DFT results

cubic ordered Ga₀.₇₅Al₀.₂₅P (P-43m), chlorine interstitial, chemically ordered alloy
functional: DD-RSH-CAM
nearest-neighbour Cl–P distance, charge state +1: 2.08 Å
nearest-neighbour Cl–Al distance, charge state -1: 2.24 Å